First-principles data

tetragonal TaW4Ru3 [P4/mmm, tetragonal] by revTPSS → heat of formation 0.1 eV per atom
SnSbBr [P3m1] by LDA → heat of formation -0.3 eV per atom
tetragonal GeZrSi2O8 [I-4m2, tetragonal] by SevenNet-0 (machine-learned potential) → heat of formation -2.5 eV per atom
tetragonal Ba2HgCoO4 [P4/mmm, tetragonal] by optB88-vdW (remark: doubtful: it includes the strain energy of another functional's geometry) → heat of formation -2.1 eV per atom
trigonal RuNi2Si6 [P-3m1, trigonal] by PBEsol → heat of formation -0.4 eV per atom
orthorhombic PdCuNiSn [Pmm2, orthorhombic] by PBEsol → heat of formation -0.2 eV per atom
Ti3AlN4 [P3m1] by PBEsol → heat of formation -1.4 eV per atom
β-quartz GeO2 [P6222] by SevenNet-0+D3(BJ) (machine-learned potential) → heat of formation -1.6 eV per atom; vs measured: GeO2 (phase not stated): formation enthalpy = -580 kJ/mol (298 K)
hexagonal MoReTe4 [P-6m2, hexagonal] by r2SCAN (remark: doubtful: it includes the strain energy of another functional's geometry) → heat of formation 0.0 eV per atom
monoclinic Li4TiNi3O8 [C2/m, monoclinic] by PBE+U → heat of formation -2.0 eV per atom
trigonal LaTiAsO6 [P312, trigonal] by r2SCAN (remark: doubtful: it includes the strain energy of another functional's geometry) → heat of formation -2.8 eV per atom
orthorhombic ordered Ca0.5Ba0.5ZrO3 [Amm2, orthorhombic] by PBE → heat of formation -3.3 eV per atom